First-principles data

Crystal & Symmetry & Case & Functional & Remark & Result \\
\hline
amorphous Ga-Zn oxide (Ga:Zn = 1:5) & - & Zn atom (bonded to 4 O; 2.45 Å from the defect) at interstitial H (charge -1; as a hydroxyl; nearest metals Ga at 2.4 Å, Zn at 2.4 Å, Zn at 2.8 Å, Zn at 3.0 Å and Zn at 3.1 Å) & LAK on r2SCAN geometries & such values missed their lab check; a learned potential made the glass; metals trap two of the electrons, and in HSE06 such forms are almost never as stable as charge +1; includes a lasting rearrangement of the glass & zinc-67 quadrupolar coupling C_Q 19.2 MHz \\
Si(100)(2×1) with 0.5 ML OH and 0.5 ML H paired on each dimer, with OH confined to one side of the row & - & N atom (in a molecule with no bond to the surface; bonded to 2 H and C; accepting an H bond from O, donating an H bond to O) of intact adsorbed BuNH2, coverage = 0.85/nm2 & HSE06 ΔSCF on r2SCAN+rVV10 geometries & the surface is metastable, as it has a lower form & binding energy E$_{b}$ of the nitrogen 1s level with respect to the vacuum level of the surface without adsorbates (calibrated to one measured line) 403.67 eV \\
amorphous In-Zn oxide (In:Zn = 1:2) & - & Zn atom (bonded to 4 O at 1.94 to 2.06 Å), defect-free, quenched sample 5 & LAK on r2SCAN geometries & such values missed their lab check; a learned potential made the glass & zinc-67 quadrupolar coupling C_Q 39.3 MHz \\
amorphous In-Zn oxide (In:Zn = 5:1) & - & H atom (neighbours In at 1.80 Å (which has 4 O), In at 2.04 Å (5 O); nearest O at 2.51 and 2.78 Å) at an O vacancy holding two H (charge 0; as two H on metals; the missing O was bonded to 2 In and 1 Zn; nearest metals Zn at 2.0 Å, In at 2.2 Å, In at 2.5 Å, Zn at 2.7 Å and In at 3.5 Å) & DFT-r2SCAN & such values missed their lab check, which had only other elements; a learned potential made the glass; includes a lasting rearrangement of the glass & C_Q (e²qQ/h) of ²H 0.074 MHz; quadrupolar asymmetry parameter η$_{Q}$ 0.05 \\
rock-salt AlN with 12.5% of the cations replaced by Ca and 4.17% of the N atoms removed for charge neutrality & - & σ = 0, single SQS configuration, Al$_{42}$Ca$_{6}$N$_{46}$ & r2SCAN+rVV10 & not checked against measurements & unit-cell parameter a 4.167 Å \\
aqueous Ge-O scission with HF as the etching species (Ge(OH)$_{3}$-OSiH$_{3}$ cluster for SiGe oxide) & - & 1 further explicit water, etchant at 1 mol/L, associative path & ωB97M-V/SMD//B3LYP-D4 & this method missed its lab check & relative electronic energy of the pre-reactive complex (separated reactants set to zero) -29.0 kJ/mol; ΔE$_{el}$(separated reactants → TS1, Ge–F formation + 2 H transfers) -6.0 kJ/mol; electronic energy change from the isolated reactants to transition state 2 (2 transfers of hydrogen) -15.9 kJ/mol; INT2 (adduct) electronic energy relative to infinitely separated reactants -36.4 kJ/mol; relative electronic energy of TS3 (Ge-O scission, separated reactants set to zero) -28.8 kJ/mol; electronic energy ΔE of the product complex referenced to the free reactants -32.9 kJ/mol \\
sphalerite-type ZnS(110) with a 2:1 mix of molecular and dissociated (SH + H) H$_{2}$S, totaling one molecule per surface Zn & - & band of the rock of SH2 bonded to Zn (mixed with the wag of SH2 bonded to Zn; the higher in wavenumber of 2 such; one mode per cell) at the reacting site after the step S-H* + HfCl4 → S-HfCl3* + HCl, cell area 1.2 nm² & rev-vdW-DF2 & the product may have lower forms & harmonic frequency 635 cm-1 \\
non-crystalline In-Ga oxide of metal composition In:Ga = 1:2 & - & In atom (bonded to 6 O; 3.28 Å from the defect) at an O vacancy holding two H (charge +2; as one H on metal and a hydroxyl; the missing O was bonded to 3 Ga; nearest metals Ga at 2.0 Å, Ga at 2.1 Å, Ga at 2.3 Å, Ga at 2.8 Å and Ga at 3.1 Å) & DFT-r2SCAN & not checked against measurements; a learned potential made the glass; without the cell's charged background, about 0.2 eV higher per unit of positive charge; with the core hole its sign may differ & In 1s XPS binding energy shift (initial-state approximation) referenced to the mean of all In sites in the defect-free film -0.35 eV; change in the atom's initial-state In 1s binding energy on introducing the defect 0.24 eV \\
a-In–Ga–Zn–O with cation ratio In:Ga:Zn = 2:1:3 & - & Zn atom (bonded to 4 O; 2.92 Å from the defect) at an O vacancy with two H 3.6 and 3.9 Å away (charge +2; as one H on metal and a hydroxyl; the missing O was bonded to 1 In and 3 Zn; the metals nearest to the vacant site are Zn at 1.7 Å, Zn at 2.2 Å, Zn at 2.2 Å, In at 2.5 Å and Zn at 3.0 Å) & LAK on r2SCAN geometries & such values missed their lab check; a learned potential made the glass & zinc-67 quadrupolar coupling C_Q -18.1 MHz \\
aluminum antimonide & F$\bar{4}$3m & primary knock-on antimony atom, E$_{PKA}$ = 13.1 eV, single run, coordination 4 Al, 144-atom box, 0 K, recoil angle ≈3° to [111] and 68° to a PKA-to-neighbor bond vector, impact parameter b = 2.3 Å for Al 4.6 Å ahead & DFT-r2SCAN & not checked against measurements & trajectory's peak potential energy above that of the defect-free crystal 11.25 eV \\
polar orthorhombic (Pca21) Hf0.5Zr0.5O2 with Sr on 3.12% of the cation sites, compensating vacancies on 1.56% of the O sites and uncompensated vacancies on 3.12% of the O sites & - & stress-free, one quasi-random Zr16Hf15SrO61 cell, single domain, axis 1 the long one and 3 along the polarization as counted from fluorite & DFT-r2SCAN & not checked against measurements & piezoelectric coefficient d$_{33}$ -1.8 pm/V; piezoelectric coefficient d$_{31}$ -2.0 pm/V; piezoelectric coefficient d$_{32}$ -2.2 pm/V; piezoelectric coefficient d$_{15}$ 0.2 pm/V; piezoelectric coefficient d$_{24}$ 9.1 pm/V; film piezoelectric modulus d33,f under substrate clamping, along c -3.11 pm/V \\
the aqueous equilibrium [Cd(C2H6O7P2)(H2O)4] ⇌ [Cd(C2H5O7P2)(H2O)4]⁻ + H⁺ & - & ligand, in any protonation state: 1-hydroxyethane-1,1-diphosphonate & PBE0-D3(BJ)/SMD//B3LYP-D4 with 12 explicit outer waters & the same calculation in ωB97M-V/SMD missed its lab check; the method's mean absolute error on like measurements is 2.2 log units & pK_a at 25 °C 4.9 \\